compound  system  method  remark  result
m-HfO₂  Ag interstitial defect, charge 0, spin 1/2, about C1 symmetry, nucleus: O with 4 Hf at 2.11 to 2.32 Å, 2.9 Å from the atom with the most spin  r²SCAN on HSE06 geometries  this charge is never the stable one; in a test radical the isotropic part was over 25% off the all-electron value  isotropic part of the ¹⁷O hyperfine tensor -16.6 MHz; ¹⁷O dipolar hyperfine coupling T (A∥ = a_iso + 2T) -6.97 MHz
monoclinic ZrO₂  Zr-site Ti complexed with Zr-site Y, charge 0, spin 1/2, about C1 symmetry, nucleus: O with 1 Ti at 2.07 Å and 3 Zr at 2.19 to 2.48 Å, 2.66 Å from the atom with the most spin  PBEsol on HSE06 geometries  a lower, rearranged state exists  isotropic part of the ¹⁷O hyperfine tensor -3.70 MHz; ¹⁷O dipolar hyperfine coupling T (A∥ = a_iso + 2T) -5.37 MHz; oxygen-17 quadrupole coupling constant (QCC) -0.79 MHz; N↑ − N↓ in the atom's Voronoi cell 0.033 electrons